r2SCAN+rVV10 gives the band of the bend of OH bonded to Si (mixed with the Si-O stretch of OH bonded to Si; one mode per cell) at the reacting site after the step H2O(g) → OH* + H* (at the two atoms of one dimer (bare Si and bare Ge)) on clean Si(001)-2×1 (2.4 nm² cell) (remark: not checked against measurements; the product may have lower forms) an IR band intensity per simulation cell (electric field along the surface normal) of 83 km/mol. rev-vdW-DF2 predicts that the band of the O-H stretch of hydrogen-bonded OH bonded to Si (one mode per cell) at the reacting site after the step O-H* + HfCp(NMe2)3 → O-Hf(NMe2)3* + CpH on hydroxylated α-cristobalite SiO2(101) (single silanols, 4.9 OH/nm²) (1.6 nm² cell) (remark: not checked against measurements; the product may have lower forms) has an IR band intensity per simulation cell (electric field along the surface normal) of 730 km/mol. r2SCAN+rVV10 predicts that the band of the O-H stretch of hydrogen-bonded OH bonded to Hf (one mode per cell) at the reacting site before the step O-H* + MoO2Cl2 → O-MoO2Cl* + HCl on amorphous HfO2 surface carrying 6.7 × 10¹⁴ OH/cm² (1.2 nm² cell) (remark: not checked against measurements; one small patch, and a learned potential made the glass) has an IR band intensity per simulation cell (electric field along the surface normal) of 35 km/mol. GGA-PBEsol gives the band of the rock of CH3 bonded to N (mixed with the antisymmetric N-C stretch of CH3 bonded to N; the 2nd highest in wavenumber of 4 such; 13 modes per cell) at the reacting site after the step Ta(NMe2)5 → Ta(NMe2)4* + NMe2* on bare Ru(0001) surface (1.0 nm² cell) (remark: not checked against measurements; another conformer than in r2SCAN+rVV10; the product may have lower forms) an IR band intensity per simulation cell (electric field along the surface normal) of 4.1 km/mol. r2SCAN+rVV10 gives the band of the wag of NH2 bonded to two Mo (one mode per cell) at the reacting site before the step NH2* → NH* + H* (earlier: NH2 is adsorbed alone) on bare Mo(110) surface (1.1 nm² cell) (remark: not checked against measurements) an IR band intensity per simulation cell (electric field along the surface normal) of 0.0 km/mol. rev-vdW-DF2 gives the band of the antisymmetric Si-C stretch of CH3 bonded to Si (mixed with the rock of CH3 bonded to Si; 2 modes per cell) at the reacting site after the step O-H* + SiMe3(NMe2) → O-SiMe3* + HNMe2 on hydroxylated wurtzite ZnO(0001), with 5.6 bridging OH per nm² (1.1 nm² cell) (remark: not checked against measurements; the slab has an unscreened polarization field; the product may have lower forms) an IR band intensity per simulation cell (electric field along the surface normal) of 0.4 km/mol. rev-vdW-DF2 gives the band of the N-H stretch of hydrogen-bonded NH2 bonded to Al (one mode per cell) at the reacting site before the step N-H* + N-Hf(NH2)3* → (N)2Hf(NH2)2* + NH3 (earlier: HfCl4 binds at N-H and loses Cl as HCl, then NH3 replaces the grafted group's Cl with NH2, releasing HCl (three times)) on AlN(10-10) with NH2 and H coadsorbed one per site on all first-layer Al and N atoms respectively (0.9 nm² cell) (remark: not checked against measurements) an IR band intensity per simulation cell (electric field along the surface normal) of 0.7 km/mol. GGA-PBEsol gives the band of the symmetric Hf-Cl stretch of Cl bonded to Hf (one mode per cell) at the reacting site after the step O-H* + HfCl4 → O-HfCl3* + HCl on Si0.5Ge0.5(100) with every dimer's Si capped by OH and its Ge by H, the OH groups on alternate sides of the row (1.2 nm² cell) (remark: not checked against measurements; one random arrangement of the alloy; the product may have lower forms; rough, from few k-points) an in-plane IR intensity per cell (x + y) of 57 km/mol. r2SCAN+rVV10 gives the band of the Al-O stretch of OH bonded to Al (mixed with the motion of the slab's own bonds; the higher in wavenumber of 2 such; one mode per cell) at the reacting site before the step O-H* + HfCl4 → O-HfCl3* + HCl on amorphous Al2O3 with 7.2 OH per nm² (1.1 nm² cell) (remark: not checked against measurements; one small patch, and a learned potential made the glass; other bonds also changed, which the equation doesn't show) an IR band intensity per simulation cell (electric field along the surface normal) of 48 km/mol. GGA-PBEsol predicts that the band of the symmetric Si-O stretch of O bonded to Ga and Si (mixed with the Ga-O stretch of O bonded to Ga and Si; one mode per cell) at the reacting site after the step O-H* + O-SiH2(NEt2)* → (O)2SiH2* + HNEt2 (earlier: SiH2(NEt2)2 binds at O-H and loses NEt2 as HNEt2) on amorphous InGaZnO4 with 6.9 OH per nm² (1.2 nm² cell) (remark: not checked against measurements; one small patch, and a learned potential made the glass; the product may have lower forms) has an IR band intensity per simulation cell (electric field along the surface normal) of 7.4 km/mol. GGA-PBEsol predicts that the band of the antisymmetric Pt-O stretch of O bonded to three Pt (2 modes per cell) at the reacting site after the step MoO2Cl2 → MoOCl2* + O* on bare Pt(111) surface (1.1 nm² cell) (remark: not checked against measurements; the product may have lower forms) has an IR band intensity per simulation cell (electric field along the surface normal) of 0.0 km/mol. GGA-PBEsol gives the band of the antisymmetric deformation of CH3 bonded to N (4 modes per cell) at the reacting site after the step SiMe3(NMe2) → SiMe3* + NMe2* on bare beta-Ga2O3 (010) (1.4 nm² cell) (remark: not checked against measurements; the product may have lower forms; rough, from few k-points) an in-plane IR intensity per cell (x + y) of 50 km/mol.